{"compound": "W on Ga's site near the interface of amorphous Al2O3 on amorphous InGa3Zn2O8", "system": "6.4 Å into the amorphous InGa3Zn2O8 from interface 1", "method": "HISS", "remark": "one site in one model; the glass itself may hold the carrier; includes a wider rearrangement of the stack; an unsure charge correction", "transition level above valence band of amorphous InGa3Zn2O8 (+3/+2) [eV]": 2.98}
{"compound": "a Ga vacancy near the interface of amorphous HfO2 on amorphous InGa3Zn2O8", "system": "3.0 Å into the amorphous InGa3Zn2O8 from interface 1", "method": "TASK", "remark": "one site in one model; one charge is only metastable; the glass itself may hold the carrier; the defect moves or rebonds away from this site; includes a wider rearrangement of the stack; the same calculation in HSE06 missed its lab check", "transition level above valence band of amorphous InGa3Zn2O8 (+3/+2) [eV]": -0.49}